Compound, Symmetry, System, Functional, Result
tetragonal CaTiPd₆, P4/mmm, (001) face, "RPA, on RPBE's structures", adsorption energy ΔE_ads of H at the random-phase approximation (RPA) level -0.71 eV; E_ads^RPA(CO) -1.21 eV; ΔE_H* − ΔE_CO* at the RPA level 0.49 eV
monoclinic Cu₁₆In₇BO₃₂, C2, -, r2SCAN+U, density 6.80 g/cm3; energy above the convex hull of competing phases 114 meV/atom